First-principles data

Q: What does DFT (r2SCAN) give for an In atom (bonded to 5 O; 2.82 Å from the defect) at interstitial H (charge -1; as H on metal; nearest metals Zn at 1.7 Å, In at 2.0 Å, In at 2.8 Å, In at 3.0 Å and Zn at 3.1 Å) in amorphous In-Ga-Zn oxide (In:Ga:Zn = 5:1:6) (remark: not checked against measurements; a learned potential made the glass; usually not the lowest form at this charge; without the cell's charged background, about 0.2 eV higher per unit of positive charge; with the core hole its sign may differ)?
A: The initial-state chemical shift of the In 1s binding energy from its mean in the defect-free film is -0.11 eV and the initial-state ΔBE(In 1s) vs. the same atom without the defect is 0.04 eV.

Task: estimate the rev-vdW-DF2 result for the band of the bend of SiH bonded to Ge and two Si (2 modes per cell) at the reacting site after the step GeH4(g) → GeH3* + H* (at the two atoms of one dimer (bare Si and bare Si)) on clean Si0.75Ge0.25(001)-2×1 (2.4 nm² surface cell) (remark: not checked against measurements; the product may have lower forms).
Answer: surface-normal component of the infrared intensity per cell 0.5 km/mol

Q: What does rev-vdW-DF2//r2SCAN+rVV10 give for the removal of one surface atom as NiF2(g) on fluorine-modified NiSi(010) (initially bare, 10.6 adsorbed F/nm², Pnma indexing with b as the smallest lattice constant) (1.13 nm² supercell) (remark: not checked against measurements; a rebuilt layer, which a real surface needn't reach; an upper bound; the starting surface has a lower form)?
A: The ΔE_removal at the most favorable site found, with any ligands drawn from the surface is 5.21 eV.

Task: estimate the r2SCAN+rVV10//rev-vdW-DF2 result for SiF3CH3(ads) → SiF2CH3(ads) + F(ads) on the Ru(0001) surface (remark: not checked against measurements).
Answer: reaction energy at infinite separation of the adsorbed species 0.08 eV

Q: What does RPBE-D3//r2SCAN+rVV10 give for SiH3(NEt2) adsorbed on bare Si(100), with buckled dimers (p(2×2)) (coverage 0.85 per nm², reacted: split into SiH3 (on Si) and C4H10N (on Si), 1 Si-N bond opened) (remark: the same calculation in r2SCAN+rVV10 missed its lab check; other products may be lower)?
A: The energy change on reactive adsorption of the gas-phase molecule (negative if exothermic) is -2.28 eV.

Q: What does rev-vdW-DF2 give for isolated Rh atom on defective free-standing ML 1H-TaS2 (one V_S, upper S sublayer) (landing site for approach from below) (remark: the same calculation in r2SCAN+rVV10 missed its lab check)?
A: The z coordinate relative to the sheet's mid-plane is -1.24 Å.

Task: estimate the rev-vdW-DF2 result for cyclopentadienyl on IrAl(110) with mixed Al–Ir termination (supercell area of 1.79 nm²) (remark: not checked against measurements; a forced packing, past saturation).
Answer: integral formation energy per adsorbate at 4.5 nm⁻², CH4(g)/H2(g) references 5.51 eV

Task: estimate the PBEsol on r2SCAN+rVV10 geometries result for the Au(111)/wz-Al0.67Sc0.33N(0001)/Au(111) heterostructure under short-circuit conditions (MFM stack with abrupt interfaces, single-domain FE of 8 cation layers, lower-fraction cation in ordered zigzag chains, FCC gold strained to the FE lattice) (remark: the same calculation in r2SCAN+rVV10 missed its lab check; an electrode reconstructed; includes any change in the interface's bonding).
Answer: electron barrier with polarization pointing away from the electrode minus that with it pointing toward the electrode 0.62 eV

Q: What does DFT (r2SCAN) give for oxygen vacancy with 2 incorporated hydrogen atoms near the interface of amorphous HfO2 on amorphous InGaZnO4 (0.0 Å into the a-HfO2 from interface 1) (remark: one site in one model; includes a wider rearrangement of the stack; a lower structure may be missing; the passivant doesn't stay bonded at the defect; its depth differs with its charge; not checked against measurements)?
A: The ΔE_pass relative to H2 molecules, EF at mid-gap of a-InGaZnO4 (negative = exothermic) is -3.12 eV.

Q: What does r2SCAN+rVV10//rev-vdW-DF2 give for the step in which adsorbed N2H4 and adsorbed Cl react to give adsorbed NH2NH and adsorbed HCl on Ni(111) (remark: not checked against measurements)?
A: The reaction energy at infinite separation of the adsorbed species is 1.33 eV.

Task: estimate the DFT (r2SCAN) result for N at the Si position in zinc-blende SiGe (an ordered alloy, charge +1, Td symmetry, atom: the defect's N, with 4 Ge as neighbours).
Answer: on-site IFC along the stiffest principal axis (rest of the lattice fixed) 8.11 eV/Å², self-force constant along the middle principal axis with the rest of the lattice frozen 8.09 eV/Å² and on-site force constant along the softest direction (all other atoms fixed) 8.06 eV/Å²

Q: What does harmonic transition-state theory on optB88-vdW//rev-vdW-DF2 give for dissociation of adsorbed SiI2CH2CHCH2 into adsorbed SiICH2CHCH2 and an adsorbed I atom on Si-terminated MnP-type RhSi(011) (axes b < a < c) (remark: the same calculation in rev-vdW-DF2 missed its lab check on barriers; no saddle, as the path falls straight to the products)?
A: The base-10 logarithm of the forward reaction rate constant in s⁻¹ at 200 °C is 10.9, the base-10 logarithm of the forward reaction rate constant in s⁻¹ at 300 °C is 11.2, the base-10 logarithm of the forward reaction rate constant in s⁻¹ at 400 °C is 11.5 and the log10 of the site-normalized backward rate constant in s⁻¹ at unit coverages, 300 °C is 8.1.

Task: estimate the DFT (r2SCAN) result for an In atom (bonded to 5 O; 2.86 Å from the defect) at interstitial H (charge +1; as a hydroxyl; nearest metals Zn at 2.3 Å, Zn at 2.3 Å, In at 2.6 Å, In at 2.9 Å and In at 3.0 Å) in amorphous In-Ga-Zn-O (In:Ga:Zn = 3:1:2) (remark: not checked against measurements; a learned potential made the glass; without the cell's charged background, about 0.2 eV higher per unit of positive charge; with the core hole its sign may differ).
Answer: initial-state chemical shift of the In 1s binding energy from its mean in the defect-free film 0.14 eV and initial-state ΔBE(In 1s) vs. the same atom without the defect 0.15 eV

Q: What does DFT (PBEsol) give for Ta45Al30C25 in the amorphous state (quenched from the melt) (remark: some light atoms bonded to each other; a learned potential made the glass)?
A: The typical C–C NN distance is 2.95 Å, the typical distance from C to its nearest Al neighbor is 2.11 Å, the typical distance from C to its nearest Ta neighbor is 2.13 Å, the typical Al–Al NN distance is 2.68 Å, the typical distance from Al to its nearest Ta neighbor is 2.71 Å and the typical Ta–Ta NN distance is 2.86 Å.

Q: What does DFT (r2SCAN) give for a Ga atom (neighbours O at 1.85, 1.89, 2.04 and 2.08 Å; H at 1.63 Å; nearest metal Ga at 3.00 Å; 1.63 Å from the defect) at an O vacancy holding one H (charge -1; as H on metal; the missing O was bonded to 2 In and 2 Ga; nearest metals Ga at 1.9 Å, Ga at 2.4 Å, In at 2.5 Å, In at 2.6 Å and In at 2.7 Å) in amorphous In-Ga oxide (In:Ga = 1:2) (remark: not checked against measurements; a learned potential made the glass; metals trap two of the electrons, and in HSE06 such forms are almost never as stable as charge +1; without the cell's charged background, about 0.2 eV higher per unit of positive charge; with the core hole its sign may differ)?
A: The initial-state chemical shift of the Ga 1s binding energy from its mean in the defect-free film is 0.26 eV and the initial-state ΔBE(Ga 1s) vs. the same atom without the defect is 0.13 eV.

Q: What does ωB97M-V//ωB97X-D3(BJ) give for gaseous NiHCp (remark: the singlet is spin-contaminated, so the true gap may be twice this)?
A: The singlet–triplet gap (ES − ET) is 37.1 kJ mol⁻¹.